We ran r²SCAN on HfN4Ti2Zr in C2/m (remark: doubtful: it includes the strain energy of another functional's geometry) and found that its energy of mixing from ZrTi3N4 and ZrHf3N4 in the C2/m structure is 7.901 meV/atom.